{"compound": "Tl₄CaU₃O₁₂", "space_group": "No. 229", "method": "r²SCAN", "density [g/cm³]": 8.99, "cohesive energy [eV/atom]": 5.67}
{"compound": "TlAcS₂", "space_group": "No. 166", "method": "r²SCAN+rVV10", "density [g/cm³]": 6.67, "cohesive energy [eV/atom]": 4.79}
{"compound": "HfZnSi", "space_group": "No. 139", "method": "r²SCAN", "density [g/cm³]": 9.38, "cohesive energy [eV/atom]": 4.67, "states at Fermi level [per eV per atom]": 0.371}
{"compound": "HfFeSi", "space_group": "No. 62", "system": "no spin", "method": "r²SCAN", "density [g/cm³]": 10.17, "cohesive energy [eV/atom]": 5.89, "states at Fermi level [per eV per atom]": 0.244}
{"compound": "Cu₂Zn₂Ge₃I₁₂", "space_group": "No. 12", "method": "r²SCAN+rVV10", "density [g/cm³]": 5.15, "energy above competing phases [meV/atom]": 17, "cohesive energy [eV/atom]": 2.55}
{"compound": "PrRu₂B₂", "space_group": "No. 70", "method": "r²SCAN", "density [g/cm³]": 8.11, "energy above competing phases [meV/atom]": -72, "states at Fermi level [per eV per atom]": 0.41}
{"compound": "Mo₃N₂", "space_group": "No. 193", "method": "r²SCAN", "density [g/cm³]": 9.34, "cohesive energy [eV/atom]": 5.74, "states at Fermi level [per eV per atom]": 0.247}
{"compound": "Mo₃CoPt₂", "space_group": "No. 51", "method": "GGA-PBEsol", "density [g/cm³]": 14.43, "energy above competing phases [meV/atom]": 21, "states at Fermi level [per eV per atom]": 0.60}
{"compound": "Be3N2", "space_group": "P63/mmc", "method": "r²SCAN+rVV10", "density [g/cm³]": 2.71, "cohesive energy [eV/atom]": 5.48, "expt.": "density = 2.71 g/cm³ (β, hexagonal, theoretical (X-ray) density)"}
{"compound": "CoTi₂S₄", "space_group": "No. 164", "method": "r²SCAN", "density [g/cm³]": 3.85, "energy above competing phases [meV/atom]": 62, "cohesive energy [eV/atom]": 4.98, "states at Fermi level [per eV per atom]": 0.39}
{"compound": "Sr₉Mg₄Sb₉", "space_group": "No. 55", "method": "r²SCAN", "density [g/cm³]": 4.44, "energy above competing phases [meV/atom]": 24, "cohesive energy [eV/atom]": 3.20, "states at Fermi level [per eV per atom]": 0.30}
{"compound": "Zr₂Re₇N₁₄", "space_group": "No. 38", "method": "r²SCAN", "density [g/cm³]": 10.46, "energy above competing phases [meV/atom]": -4, "cohesive energy [eV/atom]": 6.20, "states at Fermi level [per eV per atom]": 0.11}
{"compound": "CsLaIr4Si4", "space_group": "P4/mmm", "method": "r²SCAN", "density [g/cm³]": 9.08, "energy above competing phases [meV/atom]": 46, "cohesive energy [eV/atom]": 5.99, "states at Fermi level [per eV per atom]": 0.39}
{"compound": "Fe₃Co₄Si", "space_group": "No. 229", "method": "r²SCAN", "density [g/cm³]": 7.96, "energy above competing phases [meV/atom]": 23, "cohesive energy [eV/atom]": 4.99, "states at Fermi level [per eV per atom]": 0.29}
{"compound": "Nb₂Mo₂O₁₁", "space_group": "No. 12", "method": "r²SCAN+rVV10", "density [g/cm³]": 4.70, "energy above competing phases [meV/atom]": 32, "cohesive energy [eV/atom]": 6.24}
{"compound": "Mn₂FeRh₄Sb", "space_group": "No. 59", "method": "r²SCAN", "density [g/cm³]": 9.91, "cohesive energy [eV/atom]": 4.84, "states at Fermi level [per eV per atom]": 0.352}
{"compound": "NiFeTi₃Mo₁₇S₃₉", "space_group": "No. 1", "method": "r²SCAN", "density [g/cm³]": 4.65, "energy above competing phases [meV/atom]": 81, "cohesive energy [eV/atom]": 4.79, "states at Fermi level [per eV per atom]": 0.16}
{"compound": "Pt₈Si₃S", "space_group": "No. 129", "method": "r²SCAN", "density [g/cm³]": 13.77, "energy above competing phases [meV/atom]": 165, "cohesive energy [eV/atom]": 5.70, "states at Fermi level [per eV per atom]": 0.34}
{"compound": "Na₃LiNb₄O₁₂", "space_group": "No. 148", "method": "GGA-PBEsol", "density [g/cm³]": 4.28}
{"compound": "YZrTaN₂", "space_group": "No. 129", "method": "r²SCAN", "density [g/cm³]": 8.93, "energy above competing phases [meV/atom]": 46, "cohesive energy [eV/atom]": 6.99, "states at Fermi level [per eV per atom]": 0.26}
{"compound": "Tl₂CuVSe₄", "space_group": "No. 13", "method": "r²SCAN+rVV10", "density [g/cm³]": 6.74, "cohesive energy [eV/atom]": 3.67}
{"compound": "CsCl-type CoSi", "method": "r²SCAN", "density [g/cm³]": 6.85, "cohesive energy [eV/atom]": 5.02, "states at Fermi level [per eV per atom]": 0.287, "expt.": "CoSi (B20, P213): density = 6.5 g/cm³"}
{"compound": "YThCo₁₀", "space_group": "No. 65", "method": "r²SCAN", "density [g/cm³]": 8.94, "energy above competing phases [meV/atom]": 21, "cohesive energy [eV/atom]": 4.84, "states at Fermi level [per eV per atom]": 0.77}
{"compound": "Ba4PdPt3Si4", "space_group": "P-6m2", "method": "r²SCAN", "density [g/cm³]": 7.30, "energy above competing phases [meV/atom]": 185, "cohesive energy [eV/atom]": 4.82, "states at Fermi level [per eV per atom]": 0.92}